First-principles data

When Zn2Nb2Te5 [P1] is calculated with r2SCAN+rVV10, the maximum local moment m$_{max}$ is 1.10 μ_B, the spontaneous magnetization is 0.00 T, the absolute spin polarisation at the Fermi level is 0.00 % and the lowest energy among non-FM spin configurations, referenced to FM is -24 meV per magnetic atom.
We ran r2SCAN+rVV10 on Nb$_{5}$Se$_{8}$ [C2/m] and found that its maximum local moment m$_{max}$ is 0.88 μ_B, its spontaneous magnetization is 0.00 T, its absolute spin polarisation at the Fermi level is 0.00 % and its lowest energy among non-FM spin configurations, referenced to FM is -75 meV per magnetic atom.
When Cs$_{8}$Cu$_{6}$MnF$_{30}$ [Fm-3m] is calculated with r2SCAN+U (remark: the magnetic order is undecided), the maximum local moment m$_{max}$ is 2.52 μ_B, the spontaneous magnetization is 0.02 T and the lowest energy among non-FM spin configurations, referenced to FM is 0.0 meV per magnetic atom.
When TaFe$_{4}$Si [P6$_{3}$mc] is calculated with DFT-r2SCAN, the maximum local moment m$_{max}$ is 2.99 μ_B, the spontaneous magnetization is 1.33 T, the absolute spin polarisation at the Fermi level is 45 % and the lowest energy among non-FM spin configurations, referenced to FM is 80 meV per magnetic atom.
When MnSc2HfSe6 [Fdd2] is calculated with r2SCAN+rVV10, the maximum local moment m$_{max}$ is 4.36 μ_B, the spontaneous magnetization is 0.00 T and the lowest energy among non-FM spin configurations, referenced to FM is -3 meV per magnetic atom.
We ran DFT-r2SCAN on YTiN [P4/nmm] and found that its maximum local moment m$_{max}$ is 0.50 μ_B, its spontaneous magnetization is 0.00 T, its absolute spin polarisation at the Fermi level is 0.00 % and its lowest energy among non-FM spin configurations, referenced to FM is -29 meV per magnetic atom.
We ran r2SCAN+rVV10 on CoBi3 [P-3] (remark: the magnetic order is undecided) and found that its maximum local moment m$_{max}$ is 1.86 μ_B, its spontaneous magnetization is 0.17 T, its absolute spin polarisation at the Fermi level is 27 % and its lowest energy among non-FM spin configurations, referenced to FM is 0.0 meV per magnetic atom.
When CuSc2O3(TeO3) [Pc] is calculated with r2SCAN+rVV10, the maximum local moment m$_{max}$ is 0.61 μ_B, the spontaneous magnetization is 0.00 T and the lowest energy among non-FM spin configurations, referenced to FM is -14 meV per magnetic atom.
When Co3MnSe4 [Pmn21] is calculated with r2SCAN+rVV10, the maximum local moment m$_{max}$ is 4.17 μ_B, the spontaneous magnetization is 0.13 T and the lowest energy among non-FM spin configurations, referenced to FM is -187 meV per magnetic atom.
When TbMo$_{2}$Fe$_{10}$ [Immm] is calculated with DFT-r2SCAN (remark: 4f moments left out), the maximum local moment m$_{max}$ is 2.94 μ_B, the spontaneous magnetization is 1.52 T, the absolute spin polarisation at the Fermi level is 31 % and the lowest energy among non-FM spin configurations, referenced to FM is 114 meV per magnetic atom. When TbMo2Fe10 (ThMn12 type, I4/mmm) is measured, the saturation moment per atom is 0.377 μB (4.2 K).
When YZrIrO6 [Pc] is calculated with DFT-r2SCAN, the maximum local moment m$_{max}$ is 0.68 μ_B, the spontaneous magnetization is 0.00 T and the lowest energy among non-FM spin configurations, referenced to FM is -18 meV per magnetic atom.
We ran DFT-r2SCAN on Co3Pt4Sb [P4/mmm] and found that its maximum local moment m$_{max}$ is 2.23 μ_B, its spontaneous magnetization is 0.67 T, its absolute spin polarisation at the Fermi level is 34 % and its lowest energy among non-FM spin configurations, referenced to FM is 10 meV per magnetic atom.
When CuNi4O5 [I4/m] is calculated with r2SCAN+U, the maximum local moment m$_{max}$ is 1.65 μ_B, the spontaneous magnetization is 0.00 T and the lowest energy among non-FM spin configurations, referenced to FM is -79 meV per magnetic atom.
We ran DFT-r2SCAN on Mn$_{3}$Fe$_{4}$ [I4/mmm] (remark: the magnetic order is undecided) and found that its maximum local moment m$_{max}$ is 3.50 μ_B, its spontaneous magnetization is 0.50 T, its absolute spin polarisation at the Fermi level is 3 % and its lowest energy among non-FM spin configurations, referenced to FM is -91 meV per magnetic atom.
We ran r2SCAN+U+rVV10 on NiIrCl$_{5}$ [C2/m] and found that its maximum local moment m$_{max}$ is 1.67 μ_B, its spontaneous magnetization is 0.00 T and its lowest energy among non-FM spin configurations, referenced to FM is -1 meV per magnetic atom.
When Ga$_{2}$RuO$_{7}$ [P1] is calculated with r2SCAN+rVV10, the maximum local moment m$_{max}$ is 1.01 μ_B, the spontaneous magnetization is 0.03 T and the absolute spin polarisation at the Fermi level is 1 %.